Computed values

## Ga2AlBAs4 in Cm, (010) slab, 5.7 Å thick
hybrid DFT (HSE06) results
calculated band gap: 0.56 eV

## La5CuBi3 in P6_3/mcm
DFT (PBEsol) results
density of states within about 0.4 eV of the Fermi level: 1.055 states/eV per atom

## BaIr2In5 in Immm, (100) slab, 10.9 Å thick
CHGNet 0.3.0 (machine-learned potential) results
surface energy: 0.45 J/m2

## Mg4Au3Cu in R-3m
DFT (PBEsol) results
bulk modulus: 88 GPa

## double perovskite Cs2AgAuCl6 in I4/mmm, (100) slab, 7.2 Å thick
DFT-LDA results
electron affinity: 5.07 eV

## IrNi in I4_1/amd, (001) slab, 11.2 Å thick
DFT-LDA results
work function: 5.26 eV

## In6PAs4Sb in P3m1
PBE0 results
calculated widest gap near the Fermi level: 0.309 eV
calculated gap between filled and empty levels: 0.309 eV

## TbPd2Ge2 in I4/mmm, (100) slab, 4.2 Å thick
DFT (PBEsol) results
density of states within about 0.2 eV of the Fermi level: 2.069 states/eV per atom
spin polarisation near the Fermi level: -67.28 %
largest spin moment on one atom: 5.731 μB